{"formula": "Sm2TiO5", "sg": "Pnma", "xc": "r2SCAN meta-GGA", "remark": "4f levels left out", "hydrostatic pressure coefficient of the energy gap [meV/GPa]": 11.1, "calculated slope of E_g versus the natural logarithm of volume [eV]": -1.57, "calculated volume deformation potential of the minimum direct band gap [eV]": -1.52, "bulk modulus (K) [GPa]": 141}